Computed values

crystal & system & method & remark & transition level above valence band of amorphous ZrO2 (+1/0) [eV] \\
\hline
a-ZrO2/a-Al2O3 interface with a nearby oxygen vacancy & 5.4 Å into the a-ZrO2 from interface 1 & HSE06 hybrid DFT & one site in one model; a metastable level; this method missed its lab check & 4.01 \\